When an O atom (bonded to 1 In, 1 Ga and 2 Zn; 3.14 Å from the defect) at an O vacancy holding two H (charge +2; as one H on metal and a hydroxyl; the missing O was bonded to 1 In, 1 Ga and 2 Zn; nearest metals Ga at 1.8 Å, Zn at 2.1 Å, In at 2.3 Å, Zn at 2.5 Å and Zn at 3.3 Å) in melt-quenched amorphous InGaZnO₄ (quench rate 270 K/ps) is calculated with LAK on r2SCAN geometries (remark: such values missed their lab check; a learned potential made the glass), the ¹⁷O NMR quadrupolar coupling parameter C_Q is -1.86 MHz.